Crystal; Space group; Case; Method; Distance from Ti to its farthest first-shell neighbor [Å]; Average strain perpendicular to the loading direction [%]
Hf2ZrTiO8; C222; +1.6% uniaxial strain along [001]; r2SCAN; 2.035; -0.667